Relaxed structures from a DFT study of the ligand transfer F* + B(NMe2)3 → NMe2* + BF(NMe2)2, which hands NMe2 to a top Zn atom (originally bonded to 4 F and 1 O) on fluorinated wurtzite ZnO(10-10), with 11.9 F per nm²

They can include metastable forms and reference structures, such as a clean host or a free molecule. Learned potentials proposed many of the starting structures, and made any amorphous part.

A slab (BC6F32H18N3O48Zn64, net moment 0.4 μB), relaxed in r2SCAN+rVV10 with the first 72 atoms held:
172
Lattice="12.232 0 0 -5.4269 10.9622 0 0 0 30" pbc="T T F"
F 7.604 2.604 6
F 3.189 5.344 6
F -1.225 8.085 6
F 6.592 10.825 6
F 5.708 0.108 6.566
F 1.293 2.848 6.566
F 9.11 5.589 6.566
F 4.696 8.329 6.566
Zn 0.763 1.065 7.164
Zn 8.58 3.806 7.164
Zn 4.166 6.546 7.164
Zn -0.249 9.287 7.164
Zn 6.806 1.475 7.353
Zn 2.391 4.216 7.353
Zn -2.023 6.957 7.353
Zn 5.794 9.697 7.353
O 2.419 0.333 7.753
O 10.237 3.073 7.753
O 5.822 5.814 7.753
O 1.407 8.554 7.753
F 8.484 0.379 7.923
F 4.069 3.119 7.923
F -0.345 5.86 7.923
F 7.472 8.6 7.923
O 11.643 0.29 8.563
Zn 10.093 1.431 8.645
O 7.228 3.031 8.563
Zn 5.678 4.171 8.645
O 2.813 5.771 8.563
Zn 1.264 6.912 8.645
O -1.601 8.512 8.563
Zn -3.151 9.652 8.645
Zn 3.641 1.34 8.679
Zn -0.774 4.081 8.679
Zn 7.043 6.822 8.679
Zn 2.629 9.562 8.679
F 5.519 0.695 8.988
F 1.105 3.436 8.988
F 8.922 6.176 8.988
F 4.507 8.917 8.988
Zn 12.2 0.006 10.413
Zn 7.785 2.747 10.413
Zn 3.371 5.487 10.413
Zn -1.044 8.228 10.413
O 9.46 1.704 10.505
O 5.045 4.444 10.505
O 0.63 7.185 10.505
O -3.784 9.925 10.505
O 3.331 1.725 10.573
O -1.083 4.466 10.573
O 6.734 7.206 10.573
O 2.319 9.947 10.573
Zn 6.114 0.017 10.766
Zn 1.699 2.757 10.766
Zn -2.716 5.498 10.766
Zn 5.102 8.238 10.766
Zn 9.171 0.023 11.44
Zn 10.832 2.724 11.447
Zn 4.756 2.763 11.44
Zn 0.342 5.504 11.44
Zn 6.417 5.465 11.447
Zn -4.073 8.244 11.44
Zn 2.002 8.205 11.447
Zn -2.412 10.946 11.447
O 0.27 1.677 11.48
O 6.446 1.766 11.519
O 8.087 4.417 11.48
O 2.031 4.507 11.519
O -2.384 7.247 11.519
O 3.673 7.158 11.48
O -0.742 9.898 11.48
O 5.433 9.988 11.519
O 2.501 0.287 13.349
O 8.639 0.352 13.335
Zn 0.813 1.309 13.327
O 10.271 2.999 13.305
O 4.267 3.153 13.315
Zn 8.623 4.078 13.346
O -0.168 5.852 13.348
Zn 4.212 6.836 13.342
O 1.445 8.461 13.348
O 7.673 8.616 13.321
Zn -0.211 9.534 13.339
Zn 6.986 1.417 13.368
Zn 2.595 4.187 13.363
O 5.895 5.8 13.353
Zn -1.842 6.891 13.374
Zn 5.995 9.642 13.369
Zn 3.922 1.397 14.022
Zn -0.494 4.064 13.984
Zn 2.875 9.559 14.041
Zn 7.343 6.862 14.061
O 5.55 0.338 14.209
O 1.174 3.074 14.158
O 8.971 5.818 14.244
O 4.554 8.589 14.223
O 7.26 3.082 14.335
O 2.859 5.847 14.347
O 11.697 0.34 14.353
Zn 10.005 1.35 14.385
Zn 5.596 4.134 14.419
O -1.538 8.54 14.381
Zn -3.221 9.589 14.426
Zn 1.149 6.822 14.481
F 3.371 2.045 15.843
F -1.278 4.309 15.765
F 6.754 7.565 15.855
F 2.056 9.825 15.862
Zn 1.479 2.737 16.038
Zn 9.319 5.41 16.132
Zn 4.895 8.276 16.112
Zn 0.344 10.927 16.087
Zn 0.125 0.163 16.208
O 9.452 1.656 16.235
Zn 7.892 2.793 16.17
Zn 3.538 5.627 16.177
Zn -0.932 8.239 16.234
O 5.058 4.445 16.287
O -3.778 9.934 16.273
O 0.635 7.091 16.419
F 1.942 4.498 16.808
F 6.278 1.717 16.864
F -2.582 7.224 16.87
F 5.385 10.003 16.979
O 0.245 1.835 17.064
O 8.1 4.411 17.1
O 3.632 7.3 17.05
O -0.759 9.888 17.141
Zn 10.832 2.755 17.437
Zn 4.64 2.851 17.441
Zn 2.039 8.304 17.369
Zn 7.998 8.351 17.441
Zn 9.28 0.314 17.621
Zn 6.45 5.164 17.647
Zn -2.431 10.67 17.643
Zn 0.521 5.675 17.793
F -1.055 4.57 18.158
F 3.544 1.486 18.28
F 6.945 6.952 18.286
F 2.738 9.946 18.296
F 10.025 1.608 18.83
F 5.502 3.923 18.827
F -3.465 9.493 18.824
H 3.324 5.985 18.873
H 2.989 4.254 19.095
F 1.121 7.85 19.13
H -1.04 8.241 19.161
C 2.833 5.251 19.511
H -2.178 6.903 19.483
N 1.378 5.508 19.614
H 1.082 3.422 19.766
C -1.477 7.621 19.94
H 3.543 7.599 20.008
C 0.821 4.329 20.318
B 0.991 6.899 20.313
H -0.258 4.388 20.38
H 3.294 5.271 20.502
H -2.076 8.274 20.585
N -0.461 6.94 20.702
H 3.075 9.069 20.848
C 3.189 7.982 20.96
H 1.255 4.255 21.321
N 1.939 7.365 21.382
H -1.761 5.511 21.526
H 3.967 7.804 21.71
C -1.013 6.253 21.841
H 1.211 9.116 22.338
H -0.243 5.735 22.408
H -1.531 6.957 22.507
C 1.46 8.067 22.56
H 0.583 7.596 22.99
H 2.248 8.075 23.319

A slab (BC6F32H18N3O48Zn64), relaxed in r2SCAN+rVV10 with the first 72 atoms held:
172
Lattice="12.232 0 0 -5.4269 10.9622 0 0 0 30" pbc="T T F"
F 7.604 2.604 6
F 3.189 5.344 6
F -1.225 8.085 6
F 6.592 10.825 6
F 5.708 0.108 6.566
F 1.293 2.848 6.566
F 9.11 5.589 6.566
F 4.696 8.329 6.566
Zn 0.763 1.065 7.164
Zn 8.58 3.806 7.164
Zn 4.166 6.546 7.164
Zn -0.249 9.287 7.164
Zn 6.806 1.475 7.353
Zn 2.391 4.216 7.353
Zn -2.023 6.957 7.353
Zn 5.794 9.697 7.353
O 2.419 0.333 7.753
O 10.237 3.073 7.753
O 5.822 5.814 7.753
O 1.407 8.554 7.753
F 8.484 0.379 7.923
F 4.069 3.119 7.923
F -0.345 5.86 7.923
F 7.472 8.6 7.923
O 11.643 0.29 8.563
Zn 10.093 1.431 8.645
O 7.228 3.031 8.563
Zn 5.678 4.171 8.645
O 2.813 5.771 8.563
Zn 1.264 6.912 8.645
O -1.601 8.512 8.563
Zn -3.151 9.652 8.645
Zn 3.641 1.34 8.679
Zn -0.774 4.081 8.679
Zn 7.043 6.822 8.679
Zn 2.629 9.562 8.679
F 5.519 0.695 8.988
F 1.105 3.436 8.988
F 8.922 6.176 8.988
F 4.507 8.917 8.988
Zn 12.2 0.006 10.413
Zn 7.785 2.747 10.413
Zn 3.371 5.487 10.413
Zn -1.044 8.228 10.413
O 9.46 1.704 10.505
O 5.045 4.444 10.505
O 0.63 7.185 10.505
O -3.784 9.925 10.505
O 3.331 1.725 10.573
O -1.083 4.466 10.573
O 6.734 7.206 10.573
O 2.319 9.947 10.573
Zn 6.114 0.017 10.766
Zn 1.699 2.757 10.766
Zn -2.716 5.498 10.766
Zn 5.102 8.238 10.766
Zn 9.171 0.023 11.44
Zn 10.832 2.724 11.447
Zn 4.756 2.763 11.44
Zn 0.342 5.504 11.44
Zn 6.417 5.465 11.447
Zn -4.073 8.244 11.44
Zn 2.002 8.205 11.447
Zn -2.412 10.946 11.447
O 0.27 1.677 11.48
O 6.446 1.766 11.519
O 8.087 4.417 11.48
O 2.031 4.507 11.519
O -2.384 7.247 11.519
O 3.673 7.158 11.48
O -0.742 9.898 11.48
O 5.433 9.988 11.519
O 2.484 0.294 13.346
O 8.671 0.388 13.318
Zn 0.798 1.323 13.341
O 4.253 3.126 13.314
Zn 8.617 4.062 13.341
O 5.885 5.77 13.346
O -0.16 5.871 13.313
Zn 4.2 6.801 13.34
O 1.474 8.515 13.349
O 7.654 8.611 13.313
Zn -0.209 9.55 13.342
Zn 6.991 1.408 13.372
O 10.302 3.03 13.351
Zn 2.576 4.149 13.369
Zn -1.839 6.89 13.371
Zn 5.977 9.634 13.372
Zn 3.922 1.372 14.049
Zn -0.494 4.117 14.043
Zn 7.324 6.855 14.039
Zn 2.91 9.596 14.048
O 5.561 0.337 14.224
O 1.143 3.076 14.212
O 8.959 5.815 14.209
O 4.546 8.554 14.21
O 11.679 0.335 14.345
O 2.848 5.811 14.341
O -1.555 8.553 14.341
Zn 9.999 1.369 14.429
O 7.275 3.066 14.351
Zn 5.595 4.101 14.413
Zn 1.171 6.849 14.42
Zn -3.234 9.584 14.411
F -1.082 4.799 15.832
F 6.745 7.494 15.844
F 3.34 2.018 15.851
F 2.326 10.256 15.85
Zn 1.452 2.685 16.091
Zn 9.251 5.437 16.097
Zn 4.854 8.148 16.087
Zn 0.433 10.921 16.112
Zn 0.095 0.05 16.185
Zn 7.902 2.796 16.204
Zn 3.483 5.516 16.183
Zn -0.924 8.282 16.19
O 9.451 1.644 16.3
O 5.038 4.378 16.269
O 0.626 7.132 16.285
O -3.78 9.872 16.267
F 6.3 1.725 16.92
F 1.871 4.456 16.89
F -2.547 7.218 16.863
F 5.302 9.918 16.866
O 0.277 1.686 17.09
O 8.051 4.452 17.084
O 3.677 7.152 17.085
O -0.76 9.921 17.093
Zn 9.059 0.035 17.446
Zn 0.192 5.549 17.447
Zn 4.62 2.825 17.471
Zn 8.024 8.317 17.455
Zn 10.829 2.389 17.644
Zn 6.372 5.184 17.629
Zn 2.003 7.875 17.636
Zn -2.433 10.657 17.639
F -0.929 4.189 18.246
F 3.538 1.461 18.292
F 6.945 6.949 18.282
F 2.535 9.645 18.279
F 10.018 1.04 18.809
F 5.407 3.979 18.829
F 1.101 6.597 18.817
F -3.401 9.444 18.824
H 7.876 3.432 19.39
H -2.731 6.439 19.429
H -1.2 7.346 19.435
C -1.986 6.91 20.071
H 9.071 2.42 20.215
H 0.584 2.637 20.333
C 8.316 3.184 20.37
H 0.593 4.408 20.399
H 7.43 5.778 20.358
H -2.461 7.748 20.595
H 7.507 2.771 20.983
C 0.358 3.508 20.962
N 8.884 4.361 20.979
N -1.413 5.933 20.966
B -1.929 4.599 21.088
H 0.519 6.768 21.139
N -1.037 3.5 21.345
C 7.896 5.374 21.269
H 10.89 1.41 21.416
H 1.016 3.452 21.839
H 8.346 6.199 21.816
C -0.324 6.455 21.764
H 7.091 4.944 21.875
C 10.814 2.298 22.055
H -0.658 7.33 22.337
H 9.795 2.382 22.424
H 0.02 5.703 22.471
H -0.752 2.145 22.914

A slab (BC6F32H18N3O48Zn64, net moment 0.1 μB), relaxed in r2SCAN+rVV10 with the first 72 atoms held:
172
Lattice="12.232 0 0 -5.4269 10.9622 0 0 0 30" pbc="T T F"
F 7.604 2.604 6
F 3.189 5.344 6
F -1.225 8.085 6
F 6.592 10.825 6
F 5.708 0.108 6.566
F 1.293 2.848 6.566
F 9.11 5.589 6.566
F 4.696 8.329 6.566
Zn 0.763 1.065 7.164
Zn 8.58 3.806 7.164
Zn 4.166 6.546 7.164
Zn -0.249 9.287 7.164
Zn 6.806 1.475 7.353
Zn 2.391 4.216 7.353
Zn -2.023 6.957 7.353
Zn 5.794 9.697 7.353
O 2.419 0.333 7.753
O 10.237 3.073 7.753
O 5.822 5.814 7.753
O 1.407 8.554 7.753
F 8.484 0.379 7.923
F 4.069 3.119 7.923
F -0.345 5.86 7.923
F 7.472 8.6 7.923
O 11.643 0.29 8.563
Zn 10.093 1.431 8.645
O 7.228 3.031 8.563
Zn 5.678 4.171 8.645
O 2.813 5.771 8.563
Zn 1.264 6.912 8.645
O -1.601 8.512 8.563
Zn -3.151 9.652 8.645
Zn 3.641 1.34 8.679
Zn -0.774 4.081 8.679
Zn 7.043 6.822 8.679
Zn 2.629 9.562 8.679
F 5.519 0.695 8.988
F 1.105 3.436 8.988
F 8.922 6.176 8.988
F 4.507 8.917 8.988
Zn 12.2 0.006 10.413
Zn 7.785 2.747 10.413
Zn 3.371 5.487 10.413
Zn -1.044 8.228 10.413
O 9.46 1.704 10.505
O 5.045 4.444 10.505
O 0.63 7.185 10.505
O -3.784 9.925 10.505
O 3.331 1.725 10.573
O -1.083 4.466 10.573
O 6.734 7.206 10.573
O 2.319 9.947 10.573
Zn 6.114 0.017 10.766
Zn 1.699 2.757 10.766
Zn -2.716 5.498 10.766
Zn 5.102 8.238 10.766
Zn 9.171 0.023 11.44
Zn 10.832 2.724 11.447
Zn 4.756 2.763 11.44
Zn 0.342 5.504 11.44
Zn 6.417 5.465 11.447
Zn -4.073 8.244 11.44
Zn 2.002 8.205 11.447
Zn -2.412 10.946 11.447
O 0.27 1.677 11.48
O 6.446 1.766 11.519
O 8.087 4.417 11.48
O 2.031 4.507 11.519
O -2.384 7.247 11.519
O 3.673 7.158 11.48
O -0.742 9.898 11.48
O 5.433 9.988 11.519
O 2.485 0.293 13.347
O 8.67 0.387 13.318
Zn 0.799 1.322 13.34
O 4.254 3.125 13.315
Zn 8.618 4.062 13.34
O 5.886 5.771 13.348
O -0.159 5.87 13.314
Zn 4.2 6.801 13.339
O 7.655 8.61 13.315
Zn -0.209 9.549 13.341
Zn 6.991 1.408 13.37
O 10.303 3.03 13.352
Zn 2.577 4.148 13.368
Zn -1.838 6.89 13.37
O 1.474 8.514 13.35
Zn 5.977 9.634 13.371
Zn 3.923 1.371 14.048
Zn -0.492 4.116 14.043
Zn 7.324 6.854 14.041
Zn 2.91 9.596 14.049
O 5.562 0.336 14.225
O 1.145 3.075 14.214
O 8.96 5.815 14.21
O 4.547 8.554 14.212
O 11.68 0.334 14.346
O 2.849 5.811 14.343
O -1.553 8.552 14.343
Zn 10.001 1.367 14.425
O 7.275 3.066 14.351
Zn 5.595 4.1 14.412
Zn 1.172 6.848 14.42
Zn -3.233 9.583 14.41
F -1.08 4.791 15.836
F 3.343 2.015 15.855
F 6.746 7.488 15.851
F 2.328 10.252 15.854
Zn 1.455 2.683 16.092
Zn 9.253 5.435 16.095
Zn 4.855 8.149 16.087
Zn 0.434 10.918 16.11
Zn 0.097 0.048 16.184
Zn 7.902 2.794 16.2
Zn 3.485 5.515 16.182
Zn -0.921 8.281 16.191
O 9.452 1.642 16.297
O 5.041 4.377 16.27
O 0.629 7.13 16.288
O -3.778 9.87 16.269
F 6.304 1.721 16.923
F 1.875 4.452 16.895
F -2.542 7.213 16.868
F 5.305 9.917 16.872
O 0.281 1.684 17.094
O 8.057 4.447 17.087
O 3.682 7.149 17.089
O -0.756 9.919 17.097
Zn 9.06 0.035 17.446
Zn 0.196 5.547 17.447
Zn 4.624 2.822 17.47
Zn 8.028 8.313 17.454
Zn 10.828 2.391 17.629
Zn 6.376 5.183 17.623
Zn 2.007 7.873 17.635
Zn -2.43 10.655 17.638
F 3.542 1.459 18.296
F -0.923 4.184 18.252
F 6.96 6.939 18.291
F 2.543 9.642 18.284
F 10.009 1.055 18.811
F 5.419 3.972 18.829
F 1.105 6.595 18.819
F -3.399 9.442 18.825
H 7.908 3.505 19.397
H -2.693 6.452 19.429
H -1.18 7.387 19.455
C -1.959 6.927 20.081
H 9.072 2.453 20.211
H 0.604 2.664 20.292
C 8.332 3.23 20.375
H 0.626 4.434 20.399
H 7.5 5.848 20.416
H -2.454 7.746 20.616
C 0.391 3.523 20.942
H 7.51 2.823 20.974
N 8.918 4.384 21.016
N -1.367 5.945 20.96
B -1.892 4.619 21.095
H 0.545 6.818 21.143
N -1.001 3.512 21.337
C 7.946 5.409 21.32
H 10.915 1.426 21.353
H 1.053 3.439 21.814
C -0.288 6.474 21.766
H 7.127 4.977 21.905
H 8.407 6.209 21.896
C 10.846 2.295 22.017
H 9.83 2.377 22.394
H -0.636 7.329 22.361
H 0.077 5.716 22.457
H -0.714 2.116 22.866

A slab (BC6F32H18N3O48Zn64), relaxed in r2SCAN+rVV10 with the first 72 atoms held:
172
Lattice="12.232 0 0 -5.4269 10.9622 0 0 0 30" pbc="T T F"
F 7.604 2.604 6
F 3.189 5.344 6
F -1.225 8.085 6
F 6.592 10.825 6
F 5.708 0.108 6.566
F 1.293 2.848 6.566
F 9.11 5.589 6.566
F 4.696 8.329 6.566
Zn 0.763 1.065 7.164
Zn 8.58 3.806 7.164
Zn 4.166 6.546 7.164
Zn -0.249 9.287 7.164
Zn 6.806 1.475 7.353
Zn 2.391 4.216 7.353
Zn -2.023 6.957 7.353
Zn 5.794 9.697 7.353
O 2.419 0.333 7.753
O 10.237 3.073 7.753
O 5.822 5.814 7.753
O 1.407 8.554 7.753
F 8.484 0.379 7.923
F 4.069 3.119 7.923
F -0.345 5.86 7.923
F 7.472 8.6 7.923
O 11.643 0.29 8.563
Zn 10.093 1.431 8.645
O 7.228 3.031 8.563
Zn 5.678 4.171 8.645
O 2.813 5.771 8.563
Zn 1.264 6.912 8.645
O -1.601 8.512 8.563
Zn -3.151 9.652 8.645
Zn 3.641 1.34 8.679
Zn -0.774 4.081 8.679
Zn 7.043 6.822 8.679
Zn 2.629 9.562 8.679
F 5.519 0.695 8.988
F 1.105 3.436 8.988
F 8.922 6.176 8.988
F 4.507 8.917 8.988
Zn 12.2 0.006 10.413
Zn 7.785 2.747 10.413
Zn 3.371 5.487 10.413
Zn -1.044 8.228 10.413
O 9.46 1.704 10.505
O 5.045 4.444 10.505
O 0.63 7.185 10.505
O -3.784 9.925 10.505
O 3.331 1.725 10.573
O -1.083 4.466 10.573
O 6.734 7.206 10.573
O 2.319 9.947 10.573
Zn 6.114 0.017 10.766
Zn 1.699 2.757 10.766
Zn -2.716 5.498 10.766
Zn 5.102 8.238 10.766
Zn 9.171 0.023 11.44
Zn 10.832 2.724 11.447
Zn 4.756 2.763 11.44
Zn 0.342 5.504 11.44
Zn 6.417 5.465 11.447
Zn -4.073 8.244 11.44
Zn 2.002 8.205 11.447
Zn -2.412 10.946 11.447
O 0.27 1.677 11.48
O 6.446 1.766 11.519
O 8.087 4.417 11.48
O 2.031 4.507 11.519
O -2.384 7.247 11.519
O 3.673 7.158 11.48
O -0.742 9.898 11.48
O 5.433 9.988 11.519
O 2.483 0.291 13.348
O 8.67 0.388 13.317
Zn 0.798 1.322 13.341
O 10.302 3.031 13.35
O 4.252 3.125 13.314
Zn 8.617 4.062 13.341
O 5.886 5.77 13.346
O -0.161 5.87 13.313
Zn 4.201 6.801 13.339
O 1.474 8.516 13.348
O 7.654 8.61 13.314
Zn -0.211 9.549 13.341
Zn 6.991 1.408 13.371
Zn 2.574 4.147 13.369
Zn -1.84 6.89 13.371
Zn 5.977 9.632 13.372
Zn 3.92 1.372 14.048
Zn -0.494 4.116 14.045
Zn 7.323 6.855 14.042
Zn 2.91 9.596 14.047
O 5.56 0.338 14.221
O 1.142 3.075 14.216
O 8.959 5.815 14.21
O 4.546 8.554 14.213
O 11.68 0.333 14.345
O 2.849 5.81 14.34
O -1.556 8.552 14.341
Zn 10.001 1.369 14.426
O 7.274 3.066 14.35
Zn 5.594 4.1 14.411
Zn 1.173 6.849 14.416
Zn -3.236 9.583 14.416
F -1.084 4.791 15.837
F 6.741 7.49 15.848
F 2.324 10.256 15.848
F 3.337 2.02 15.851
Zn 1.446 2.681 16.096
Zn 9.251 5.435 16.097
Zn 4.851 8.15 16.091
Zn 0.43 10.92 16.108
Zn 0.092 0.045 16.187
Zn 7.903 2.795 16.202
Zn 3.483 5.518 16.182
Zn -0.92 8.279 16.188
O 9.453 1.646 16.293
O 5.036 4.376 16.267
O 0.63 7.13 16.281
O -3.784 9.865 16.275
F 6.3 1.722 16.916
F 1.876 4.452 16.892
F -2.539 7.213 16.867
F 5.295 9.921 16.873
O 0.269 1.682 17.093
O 8.052 4.449 17.083
O 3.671 7.153 17.087
O -0.761 9.919 17.089
Zn 9.048 0.041 17.438
Zn 0.2 5.55 17.44
Zn 4.618 2.818 17.465
Zn 8.025 8.305 17.462
Zn 6.371 5.177 17.624
Zn 1.999 7.878 17.642
Zn -2.433 10.646 17.646
Zn 10.823 2.392 17.651
F 3.535 1.455 18.29
F -0.9 4.183 18.255
F 6.941 6.938 18.285
F 2.531 9.65 18.279
F 9.965 1.071 18.811
F 5.414 3.965 18.823
F 1.076 6.616 18.821
F -3.386 9.422 18.831
H -2.457 6.834 19.35
H 8.015 3.906 19.608
H 7.937 2.143 19.732
H -0.914 6.265 20.018
H 0.769 3.049 20.178
C 8.009 3.074 20.309
C -1.922 6.576 20.278
H -0.702 2.092 20.431
H 7.633 6.122 20.503
C -0.011 2.787 20.904
H 7.105 3.141 20.927
H -1.862 7.5 20.867
N -2.619 5.533 20.988
N 9.227 3.071 21.087
B 10.122 4.195 21.134
H 0.904 5.342 21.2
H 9.487 0.986 21.263
N -0.704 3.975 21.348
C 8.273 5.917 21.373
H 0.484 2.274 21.739
C 9.387 1.879 21.89
C 0.181 4.958 21.931
H 7.811 5.137 21.973
H 8.307 6.839 21.966
H -0.392 5.792 22.331
H 8.511 1.736 22.536
H 10.265 1.966 22.529
H 0.753 4.505 22.751

A slab (BC6F32H18N3O48Zn64, net moment 0.4 μB), relaxed in r2SCAN+rVV10 with the first 72 atoms held:
172
Lattice="12.232 0 0 -5.4269 10.9622 0 0 0 30" pbc="T T F"
F 7.604 2.604 6
F 3.189 5.344 6
F -1.225 8.085 6
F 6.592 10.825 6
F 5.708 0.108 6.566
F 1.293 2.848 6.566
F 9.11 5.589 6.566
F 4.696 8.329 6.566
Zn 0.763 1.065 7.164
Zn 8.58 3.806 7.164
Zn 4.166 6.546 7.164
Zn -0.249 9.287 7.164
Zn 6.806 1.475 7.353
Zn 2.391 4.216 7.353
Zn -2.023 6.957 7.353
Zn 5.794 9.697 7.353
O 2.419 0.333 7.753
O 10.237 3.073 7.753
O 5.822 5.814 7.753
O 1.407 8.554 7.753
F 8.484 0.379 7.923
F 4.069 3.119 7.923
F -0.345 5.86 7.923
F 7.472 8.6 7.923
O 11.643 0.29 8.563
Zn 10.093 1.431 8.645
O 7.228 3.031 8.563
Zn 5.678 4.171 8.645
O 2.813 5.771 8.563
Zn 1.264 6.912 8.645
O -1.601 8.512 8.563
Zn -3.151 9.652 8.645
Zn 3.641 1.34 8.679
Zn -0.774 4.081 8.679
Zn 7.043 6.822 8.679
Zn 2.629 9.562 8.679
F 5.519 0.695 8.988
F 1.105 3.436 8.988
F 8.922 6.176 8.988
F 4.507 8.917 8.988
Zn 12.2 0.006 10.413
Zn 7.785 2.747 10.413
Zn 3.371 5.487 10.413
Zn -1.044 8.228 10.413
O 9.46 1.704 10.505
O 5.045 4.444 10.505
O 0.63 7.185 10.505
O -3.784 9.925 10.505
O 3.331 1.725 10.573
O -1.083 4.466 10.573
O 6.734 7.206 10.573
O 2.319 9.947 10.573
Zn 6.114 0.017 10.766
Zn 1.699 2.757 10.766
Zn -2.716 5.498 10.766
Zn 5.102 8.238 10.766
Zn 9.171 0.023 11.44
Zn 10.832 2.724 11.447
Zn 4.756 2.763 11.44
Zn 0.342 5.504 11.44
Zn 6.417 5.465 11.447
Zn -4.073 8.244 11.44
Zn 2.002 8.205 11.447
Zn -2.412 10.946 11.447
O 0.27 1.677 11.48
O 6.446 1.766 11.519
O 8.087 4.417 11.48
O 2.031 4.507 11.519
O -2.384 7.247 11.519
O 3.673 7.158 11.48
O -0.742 9.898 11.48
O 5.433 9.988 11.519
O 2.485 0.292 13.349
O 8.671 0.388 13.318
Zn 0.799 1.322 13.34
O 4.254 3.125 13.315
Zn 8.617 4.062 13.34
O 5.887 5.771 13.348
O -0.16 5.87 13.315
Zn 4.202 6.802 13.339
O 1.475 8.516 13.349
O 7.655 8.61 13.316
Zn -0.209 9.55 13.34
Zn 6.992 1.408 13.37
O 10.303 3.031 13.351
Zn 2.576 4.147 13.368
Zn -1.839 6.891 13.37
Zn 5.978 9.633 13.371
Zn 3.922 1.372 14.049
Zn -0.492 4.115 14.042
Zn 7.324 6.855 14.043
Zn 2.912 9.596 14.048
O 5.562 0.337 14.224
O 1.144 3.075 14.217
O 8.96 5.816 14.211
O 4.548 8.554 14.214
O 11.682 0.333 14.348
O 2.852 5.81 14.343
O -1.554 8.553 14.341
Zn 10.003 1.368 14.423
O 7.275 3.067 14.351
Zn 5.595 4.1 14.411
Zn 1.176 6.849 14.414
Zn -3.235 9.584 14.415
F -1.079 4.786 15.839
F 3.342 2.018 15.855
F 6.744 7.488 15.854
F 2.328 10.249 15.854
Zn 1.45 2.68 16.094
Zn 9.254 5.434 16.095
Zn 4.852 8.152 16.091
Zn 0.434 10.918 16.108
Zn 0.096 0.048 16.188
Zn 7.905 2.794 16.2
Zn 3.488 5.518 16.182
Zn -0.917 8.281 16.185
O 9.455 1.644 16.293
O 5.042 4.376 16.271
O 0.633 7.132 16.281
O -3.78 9.867 16.276
F 6.306 1.719 16.92
F 1.881 4.45 16.897
F -2.535 7.212 16.866
F 5.301 9.92 16.879
O 0.273 1.684 17.097
O 8.064 4.444 17.088
O 3.677 7.152 17.091
O -0.754 9.917 17.095
Zn 9.054 0.04 17.441
Zn 0.204 5.549 17.432
Zn 4.626 2.817 17.467
Zn 8.029 8.306 17.46
Zn 10.823 2.396 17.64
Zn 6.381 5.175 17.621
Zn 2.002 7.879 17.638
Zn -2.428 10.646 17.643
F 3.542 1.454 18.296
F -0.899 4.187 18.259
F 6.959 6.93 18.292
F 2.54 9.648 18.285
F 9.969 1.079 18.813
F 5.433 3.957 18.826
F 1.08 6.612 18.82
F -3.383 9.423 18.832
H -2.497 6.796 19.318
H 8.077 3.919 19.591
H 7.966 2.162 19.769
H -0.923 6.344 19.996
H 0.8 3.094 20.121
C 8.062 3.107 20.316
C -1.944 6.613 20.251
H -0.656 2.129 20.427
H 7.63 6.056 20.566
H -1.932 7.562 20.799
C 0.042 2.835 20.872
H 7.167 3.212 20.942
N -2.583 5.568 21.02
N 9.291 3.099 21.078
B -2.061 4.233 21.129
H 0.939 5.403 21.092
H 9.51 1.015 21.273
N -0.646 4.025 21.316
C 8.304 5.918 21.423
H 0.565 2.344 21.702
C 9.448 1.915 21.895
C 0.245 5.027 21.855
H 8.32 6.866 21.972
H 7.891 5.149 22.072
H -0.325 5.86 22.258
H 10.346 1.989 22.505
H 8.59 1.799 22.569
H 0.848 4.591 22.661
